Computed values

When MgSc5N6 in C2/m is calculated with r²SCAN, the Fermi-level DOS projected onto Sc 3d orbitals (per eV per Sc atom) is 0.071 and the Fermi-level DOS projected onto N 2p orbitals (per eV per N atom) is 0.45.